Q: What does r²SCAN give for CaCd5P4 in P-3m1?
A: The computed Eg (direct) is 0.797 eV.

Task: estimate the DD-RSH-CAM result for chalcopyrite GaCuSe2 in I-42d (-1.6% strain applied along the [100] axis).
Answer: computed energy gap 1.80 eV
Measurements on unstrained GaCuSe2 (chalcopyrite, I-42d) find a band gap of 1.68 eV.